Computed values

Calculations on a two-dimensional crystal of WSeS (+1.5% uniaxial strain along the shortest lattice vector) with LAK (remark: doubtful) yield an electron affinity of 3.6 eV.